compound & symmetry & system & theory & net spin magnetic moment per cell [μ_B] & highest spin magnetic moment among all atomic sites [μ_B] \\
\hline
BaCa2MgSi2O8 & P-3 & Na substituting for Ca, 1 in 6 & DFT (PBEsol) & 1 & 0.171 \\